First-principles data

gas-phase proton-transfer reaction MoOCl4 + HI → MoOCl3I + HCl by ωB97X-D3(BJ) → Mo-I distance (new bond in the first product) 2.63 Å, Mo-I Mayer bond order (new bond in the first product) 1.18, Hirshfeld charge on the Mo in the first product 0.76 e, H-Cl distance (new bond in the second product) 1.28 Å, H-Cl Mayer bond order (new bond in the second product) 0.99